Computed values

Compound; Symmetry; Method; Energy to give off solid Se [eV per Se atom]; Mass that the first step gives off as Se [%]
KTlSiSe3; C2/m, #12; r2SCAN; 0.95; 7.8